When the +1.5% strained F–Si(CH₂)–CH₂–Si–Cl dimer structure is calculated with VASP (PBE, initial state), the shift in 2p binding energy of the Si atom on the right is 0.59 eV.